Simulation summary

At the rev-vdW-DF2 level, the reaction chain-C6* → CCCC* + C2* on Si-terminated tetragonal WSi2(112) (chain-C6: a chain of bare carbon atoms) (remark: this method missed its lab check) shows an activation barrier relative to the adsorbed reactant of 2.35 eV.